Computed values

(010) monoclinic As1 Ga1 In1 N1 surface in Cm, monoclinic, 7.4 Å thin film by PBEsol => E_surf 0.32 J/m²
(0001) hexagonal Pd2 Sn3 surface in P63/mmc, hexagonal, 13.0 Å thin film by WC (remark: doubtful: it includes the strain energy of another functional's geometry) => E_surf 0.95 J/m²
BaCd in Pm-3m, (110) surface, 5.9 Å film by PET-MAD-S 1.6 (machine-learned potential) => E_surf 0.42 J/m²
(100) orthorhombic Pt1 Te5 surface in Cmmm, orthorhombic, 6.2 Å thin film by PET-MAD-S 1.6 (machine-learned potential) => E_surf 0.58 J/m²
(110) tetragonal Cu1 La3 surface in P4/mmm, tetragonal, 5.1 Å thin film by PBEsol => E_surf 0.84 J/m²
(110) tetragonal Co4 Ni1 surface in I4/m, tetragonal, 11.6 Å thin film by MS0 (remark: doubtful: it includes the strain energy of another functional's geometry) => E_surf 2.73 J/m²
(100) orthorhombic Ca1 P2 Sr1 Zn1 surface in Cmc21, orthorhombic, 8.2 Å thin film by SCAN+rVV10 (remark: doubtful: it includes the strain energy of another functional's geometry) => E_surf 1.17 J/m²
(11-20) rhombohedral Ac1 Cs1 S2 surface in R-3m, rhombohedral, 4.4 Å thin film by SevenNet-l3i5 (machine-learned potential) => E_surf 0.41 J/m²
(110) cubic Mo1 Ru1 V1 W1 surface in F-43m, cubic, 6.5 Å thin film by PBEsol => E_surf 3.08 J/m²
Au in Fm-3m, (10-11) surface, 12.1 Å film by EAM (force field) => E_surf 0.79 J/m²; vs observed: Au (fcc, Fm-3m): mean surface energy = 1.4 J/m²
(001) monoclinic Fr1 Ga1 S2 surface in C2/c, monoclinic, 5.4 Å thin film by PBEsol => E_surf 0.39 J/m²
Zn2GaNO2 in Cmc21, (100) surface, 4.8 Å film by PBEsol => E_surf 0.93 J/m²
(100) tetragonal La1 Mg5 Y2 surface in I4/mmm, tetragonal, 13.2 Å thin film by PBEsol => E_surf 0.99 J/m²
(001) orthorhombic Ca1 Co1 Ga4 surface in Pmma, orthorhombic, 13.5 Å thin film by PBEsol => E_surf 1.04 J/m²
MgSc3Fe2 in P4/mmm, (110) surface, 6.6 Å film by HSE06 (remark: doubtful: it includes the strain energy of another functional's geometry) => E_surf 0.68 J/m²
(001) tetragonal Co1 Ni2 surface in I41/amd, tetragonal, 20.7 Å thin film by PBEsol => E_surf 2.91 J/m²